Calculated properties

* amorphous 1:3:6 indium-gallium-zinc oxide, Ga atom (bonded to 4 O at 1.83 to 1.91 Å) (the lower in coupling of 2 such), defect-free quenched configuration #5: HSE06 on r²SCAN geometries (remark: such values missed their lab check; a learned potential made the glass) ⁷¹Ga quadrupolar coupling constant C_Q 11.6 MHz
* Mo3Si in Pm-3n, Re on Mo's site: PBEsol on r²SCAN geometries (remark: not checked against measurements) defect formation energy of dissolved Re, chemical potentials fixed by bulk Re and bulk Mo 0.48 eV
* the aqueous cleavage of the Si-O bond of Si(OH)3-OTi(OH)3 (a cluster model of a silicate of Ti) by HF, 3 further explicit waters, etchant at 1 mol/L, associative path: PBE0-D3(BJ)/SMD//B3LYP-D4 (remark: this method missed its lab check; the metal has fewer neighbors than in many solids, so may react far more easily than its film; the metal may hold too few waters; forms with a further bridge, which can be much lower, were left out) maximum Gibbs energy rise from the reactants or any minimum to a later transition state at 25 °C 44.7 kJ/mol, log₁₀(k_TST/s⁻¹) per bond (25 °C, [etchant] = 1 M) 5.0
* Ca-Nb co-doped wurtzite GaN with 33.3% Ca and 16.7% Nb on the cation sites, fully relaxed, one Ga24Ca16Nb8N48 SQS, uniform switching through the layered hexagonal (P6_3/mmc) structure: HSE06 on r²SCAN+rVV10 geometries (remark: not checked against measurements) switching barrier Eb 129.9 meV per formula unit
* perovskite (CaTiO3)_8 cell with In occupying 1 and Ta occupying 1 of the Ti positions, most stable configuration found, fully relaxed, P1 symmetry, pseudocubic a ≤ b ≤ c: DFT (PBEsol) (remark: the same calculation in r2SCAN+rVV10 missed its lab check; the cell is polar, so this may be a frozen ferroelectric's response) a-axis soft-mode frequency 75 1/cm, frequency of the soft mode polarized along b 119 1/cm, frequency of the c-polarised soft phonon 75 1/cm, ratio of the soft-mode dielectric strength to the ionic permittivity along a 0.50, soft-mode dielectric strength normalised to the sum over all polar phonons (E ∥ b) 0.24, fraction of the c-axis ionic permittivity due to the soft mode 0.46
* monoclinic HfO2, F interstitial (F_{i}), defects of charge -1 at 1×10²⁰ cm⁻³, no scattering by free electrons or holes, mean over crystal directions: r²SCAN + T-matrix and Boltzmann transport (remark: this method missed its lab check on dopants that give free carriers; the defect's scattering is probably a little low; the host's anharmonic force constants fit less well than usual) LTC at room temperature with a 20 nm boundary MFP 4.66 W/mK, LTC at room temperature with a 100 nm boundary MFP 6.82 W/mK, LTC at room temperature with a 1000 nm boundary MFP 9.25 W/mK
* O vacancy with 2 H atoms added near the interface between Si4O5N2 and Si(001), 1.5 Å into the a-Si4O5N2 from interface 1: hybrid DFT (HSE06) (remark: one site in one model) net spin moment of the cell at charge 0 0.00 Bohr magnetons
* (10-10)-oriented AlN functionalized with a single OH at every surface Al site and a single H at every surface N site, reaction O-H* + ZnEt2 → O-ZnEt* + C2H6 (first ligand exchange), 0.93 nm² surface cell: transition-state theory on r²SCAN+rVV10 (remark: this method missed its lab check on barriers) log10 surface reaction rate constant (s⁻¹, from the adsorbed state, 100 °C) 5.0, log10 surface reaction rate constant (s⁻¹, from the adsorbed state, 200 °C) 6.8, log10 surface reaction rate constant (s⁻¹, from the adsorbed state, 300 °C) 8.0, log10 surface reaction rate constant (s⁻¹, from the adsorbed state, 400 °C) 8.8
* pristine Ti(0001), C atom (in C2H3O; bonded to O and C, and to 3 Ti of the surface) of reacted acetic acid (split into C2H3O (on Ti) and OH (on Ti)), coverage = 0.84/nm2: RPBE ΔSCF on r²SCAN+rVV10 geometries (remark: its lab check passed, but had no case like this; other products may be lower) C 1s core-level binding energy relative to EF (calibrated against one experimental peak) 284.42 eV
* α-quartz SiO2, Ge-O pair (Ge_{Si}–O_{i}), lowest-energy configuration for each charge state: hybrid DFT (HSE06) (remark: the supercell may bias an open shell's anisotropy; not checked against measurements) minimum principal component of the elastic dipole tensor, charge state -1, Fermi level at the valence band maximum (positive for expansion) 0.0 eV, elastic dipole tensor, middle principal component, q = -1, EF at VBM, positive if the defect expands the lattice 1.3 eV, P1 in the -1 charge state for EF = Ev (elastic dipole principal values ordered P1 ≥ P2 ≥ P3, positive for dilatation of the crystal) 7.1 eV
* diamond-cubic Ge in Fd-3m, Al on Ge's site next to Al on Ge's site, net spin 1 μB at charge -1 and 0 μB at charge -2: HISS (remark: the pair isn't bound at some charges; from an extrapolated curve; such barriers missed their lab check, and real ones can be far lower) ΔEb for hole capture, q = -2 (classical, from potential energy curves along the configuration coordinate) 0.21 eV
* Ir in Fm-3m, solute Al on the (111) surface, unreconstructed, with the B step (close-packed, with a triangular microfacet), on the vicinal (332) surface with terraces 12.5 Å wide, one Al per 8.1 Å of step, with Al in place of a top-layer Ir atom at the step's foot: DFT (PBEsol) (remark: converged only to about 0.04 eV) WF shift vs. the pristine surface -0.07 eV
* the aqueous cleavage of the B-O bond of B(OH)F-OSi(OH)3 (a cluster model of borosilicate glass) by HF with H3O⁺, 3 further explicit waters, etchant at 1 mol/L, its parts already together, associative path: PBE0-D3(BJ)/SMD//B3LYP-D4 (remark: this method missed its lab check) Gibbs energy change ΔG for forming the prereaction complex from the separated reactants at 25 °C 17.1 kJ/mol
* NiSi in Pnma, MnP-type structure, axes b < a < c, in uniaxial strain normal to (001), lateral lattice held: RPBE (remark: not well converged with the k-mesh, so an early peak may not be real; past the first instability in r2SCAN) tensile Cauchy stress σ at a strain of 22.5% 20.2 GPa, tensile Cauchy stress σ at a strain of 23.2% 20.4 GPa, tensile Cauchy stress σ at a strain of 24% 20.8 GPa, tensile Cauchy stress σ at a strain of 27% 23.1 GPa, tensile Cauchy stress σ at a strain of 27.8% 23.6 GPa, tensile Cauchy stress σ at a strain of 28.5% 24.1 GPa
* pristine Ag(111), ordered monolayer of the alcohol C4H10O (R-OH → RO* + ½ H2, R = butyl), 1-molecule cell, 4.63 molecules/nm²: optB88-vdW on rev-vdW-DF2 geometries (remark: this kind of calculation missed its lab check; such changes were mostly too negative; noisy by about 0.05 eV) work-function modification Δϕ due to the coating -0.83 eV
* ZnInGaO4 in R3m, Co atom occupying a Ga lattice site (CoGa), ordered supercell, q = 0, 2 unpaired spins, defect density 1e20 cm⁻³: r²SCAN + T-matrix and Boltzmann transport (remark: this method missed its lab check; leaves out scattering by the defect's spin or reorientation; the real, disordered material conducts heat much less well) mode-averaged phonon scattering rate at 1.5 THz due solely to defect-induced mass disorder 0.013 ns⁻¹